ωB97M-V//ωB97X-D3(BJ) predicts that the gas-phase ligand exchange GaF3 + SiH2Cl2 → GaHF2 + SiHCl2F has an Eckart tunneling correction factor for the highest transition state at 100 °C of 1, an Eckart tunneling correction factor for the highest transition state at 200 °C of 1, an Eckart tunneling correction factor for the highest transition state at 300 °C of 1 and an Eckart tunneling correction factor for the highest transition state at 400 °C of 1.